r2SCAN+rVV10 run on SrSe [R3m] finished: shortest Sr–Se distance = 3.10 angstrom